Formula, Symmetry, Method, Remark, Result
BaSr3Sb2O, No. 107, SevenNet-0 (machine-learned potential), -, shear modulus (Hill average) 16.27 GPa; Young's modulus (Hill average) 42.16 GPa; elastic constant C11 65.72 GPa; elastic constant C12 26.83 GPa; elastic constant C13 22.67 GPa; elastic constant C33 42.23 GPa
Ag5Cu, No. 164, EAM (force field), -, shear modulus (Hill average) 33.05 GPa; Young's modulus (Hill average) 90.10 GPa; elastic constant C11 168.3 GPa; elastic constant C12 87.36 GPa; elastic constant C13 75.40 GPa; elastic constant C33 172.5 GPa
Cd5S3Te2, No. 160, Stillinger-Weber (force field), -, shear modulus (Hill average) 27.92 GPa; Young's modulus (Hill average) 70.79 GPa; elastic constant C11 86.51 GPa; elastic constant C12 31.19 GPa; elastic constant C13 30.85 GPa; elastic constant C33 99.67 GPa
AgCuAl4, No. 166, PET-MAD-S 1.6 (machine-learned potential), -, shear modulus (Hill average) 46.68 GPa; Young's modulus (Hill average) 120.8 GPa; elastic constant C11 163.9 GPa; elastic constant C12 70.06 GPa; elastic constant C13 59.11 GPa; elastic constant C33 174.6 GPa
CdCN2, No. 12, DFT (r2SCAN), -, shear modulus (Hill average) 23.72 GPa; Young's modulus (Hill average) 65.90 GPa; Poisson's ratio (Hill average) 0.389; longitudinal speed of sound in a polycrystal 5.246 km/s; transverse speed of sound in a polycrystal 2.233 km/s; elastic Debye temperature 317.1 K
TiMo2, No. 227, SevenNet-l3i5 (machine-learned potential), -, shear modulus (Hill average) 40.23 GPa; Young's modulus (Hill average) 113.2 GPa; elastic constant C11 240.1 GPa; elastic constant C12 184.9 GPa; elastic constant C44 51.82 GPa; Poisson's ratio (Hill average) 0.407
CaTaIr2Al, No. 119, PET-OMat-S (machine-learned potential), -, shear modulus (Hill average) 41.24 GPa; Young's modulus (Hill average) 112.3 GPa; elastic constant C11 169.6 GPa; elastic constant C12 111.5 GPa; elastic constant C13 111.3 GPa; elastic constant C33 221.2 GPa
InAl4NAs4, R3m, PET-MAD-S 1.6 (machine-learned potential), -, shear modulus (Hill average) 40.87 GPa; Young's modulus (Hill average) 103.9 GPa; elastic constant C11 138.3 GPa; elastic constant C12 46.10 GPa; elastic constant C13 39.05 GPa; elastic constant C33 155.7 GPa
NaLi5Cl3Br3, No. 1, DFT (PBEsol), -, shear modulus (Hill average) 5.57 GPa; Young's modulus (Hill average) 15.37 GPa; highest zone-centre vibration of the computed cell 367.9 cm⁻¹; energy of mixing from Li2ClBr and Na2ClBr in the P-4m2 structure 4.559 meV/atom; Poisson's ratio (Hill average) 0.381; longitudinal speed of sound in a polycrystal 3.497 km/s
Li6AsSb, P-6m2, PET-OMAD-S (machine-learned potential), -, shear modulus (Hill average) 25.35 GPa; Young's modulus (Hill average) 59.71 GPa; elastic constant C11 77.76 GPa; elastic constant C12 18.22 GPa; elastic constant C13 0.32 GPa; elastic constant C33 84.96 GPa
LiZnH3, No. 167, MACE-MPA-0 (machine-learned potential), -, shear modulus (Hill average) 19.47 GPa; Young's modulus (Hill average) 48.10 GPa; highest zone-centre vibration of the computed cell 1573 cm⁻¹; Poisson's ratio (Hill average) 0.235; longitudinal speed of sound in a polycrystal 4.663 km/s; transverse speed of sound in a polycrystal 2.743 km/s
In4SnO8, No. 12, MACE-MPA-0 (machine-learned potential), -, shear modulus (Hill average) 42.19 GPa; Young's modulus (Hill average) 110.7 GPa; Poisson's ratio (Hill average) 0.312; longitudinal speed of sound in a polycrystal 5.070 km/s; transverse speed of sound in a polycrystal 2.652 km/s; elastic Debye temperature 357.9 K
Ag2In2SeS3, Pm, PET-OMat-S (machine-learned potential), -, shear modulus (Hill average) 12.49 GPa; Young's modulus (Hill average) 33.38 GPa; highest zone-centre vibration of the computed cell 332.0 cm⁻¹; energy of mixing from AgInS2 and AgInSe2 in the Pmn21 structure -1.955 meV/atom; Poisson's ratio (Hill average) 0.337; longitudinal speed of sound in a polycrystal 3.235 km/s
Ta3Pt, Pm-3n, MACE-MPA-0 (machine-learned potential), -, shear modulus (Hill average) 105.2 GPa; Young's modulus (Hill average) 282.9 GPa; elastic constant C11 493.6 GPa; elastic constant C12 210.6 GPa; elastic constant C44 86.06 GPa; Poisson's ratio (Hill average) 0.345
TaRe3, No. 129, SevenNet-0 (machine-learned potential), -, shear modulus (Hill average) 19.72 GPa; Young's modulus (Hill average) 57.93 GPa; elastic constant C11 316.2 GPa; elastic constant C12 301.3 GPa; elastic constant C13 302.7 GPa; elastic constant C33 320.5 GPa
In3GaN2SbAs, No. 8, SevenNet-0 (machine-learned potential), doubtful: it relaxed to a cell whose proportions differ from the given one's by over 8%, shear modulus (Hill average) 10.65 GPa; Young's modulus (Hill average) 29.91 GPa; highest zone-centre vibration of the computed cell 403.8 cm⁻¹; Poisson's ratio (Hill average) 0.404; longitudinal speed of sound in a polycrystal 3.300 km/s; transverse speed of sound in a polycrystal 1.322 km/s